First-principles data

Q: What does GGA-PBEsol give for the (010) surface of W3Mo in P21/m (4.4 Å film)?
A: The WF is 4.62 eV.

Task: estimate the GGA-PBE result for In2AsN in P4/mmm (remark: doubtful).
Answer: D(E) averaged from about 0.4 eV below to about 0.4 eV above EF 0.381 states/eV per atom

Q: What does GGA-PBEsol give for the point defect C_i^{0} in B1 TaC (cell size N_atoms = 32)?
A: The maximum displacement of a host atom from its unrelaxed position is 0.341 Å.

Q: What does GGA-PBEsol give for the point defect V_Pt^{0} (site 1 of 2) in PdPt3Fe12 in I4/mmm (cell size N_atoms = 32)?
A: The D(E) averaged from about 0.4 eV below to about 0.4 eV above EF is 1.174 states/eV per atom, the spin polarisation in the vicinity of the Fermi level is -40.68 %, the total spin moment per cell is 65.66 μ_B and the highest spin magnetic moment among all atomic sites is 2.679 μ_B.

In the lab, Sn (I41/amd) shows a mean surface energy of 0.68 J/m² (solid at melting point).
Q: What does GGA-PBE give for the (100) surface of Sn in Imma (11.5 Å film)?
A: The surface energy σ is 0.31 J/m2.

Q: What does PBE+D3(BJ) give for a sheet of Sb4Se3Te3 in C2/m (2 layers)?
A: The EA is 4.57 eV.

Task: estimate the PET-MAD-S 1.6 (machine-learned potential) result for 3C-SiC in F-43m.
Answer: highest Γ-point phonon frequency of the simulation cell 807.8 1/cm

Task: estimate the GGA-PBE result for Hf3CN2 in I4/mmm.
Answer: a-axis length 3.235 Å, lattice constant c 13.81 Å, volumetric mass density 13.22 g/cc, average distance from each atom to its closest neighbor 2.273 Å and minimum interatomic distance 2.258 Å

Q: What does SevenNet-0+D3(BJ) (machine-learned potential) give for the point defect V_O^{0} (site 2 of 3) in ordered Mg0.8Zn0.2O in R-3m (40-atom cell, chemical potentials of the pure elements)?
A: The formation energy E_f is 7.78 eV.

Task: estimate the HSE result for InCu2ScO4 in C2/m.
Answer: calculated energy band gap 2.64 eV

Task: estimate the HSE result for the point defect V_Al^{0} in AlSb in P3m1 (biaxial ε∥ = +0.8% on (0001), 36 atoms/cell).
Answer: total spin moment per cell 3 μ_B and highest spin magnetic moment among all atomic sites 0.253 μ_B

Task: estimate the GGA-PBE result for a two-dimensional structure of CdI2-type HfSe2 (5-layer-thick film).
Answer: E_vac − E_VBM 5.60 eV